Computed values

clean (-111) face of ZrO2 in the monoclinic phase, surface Zr atom (bonded to 5 O, and to F of the adsorbate; 1.0 Å below the adsorbate-free surface's top heavy atom) beside reacted NF3 (split into NO (with O from the slab, with no bond to the surface) and 3 × F (on Zr)), coverage 0.75 per nm² by PBEsol ΔSCF on r2SCAN+rVV10 geometries (remark: its lab check passed, but had no case like this; its calibration, in a metal, may not carry over; other products may be lower; less sure for a transition metal in a compound) => Zr 3d5/2 binding energy (referenced to the vacuum level of the adsorbate-free surface, calibrated to one measured line) 186.79 eV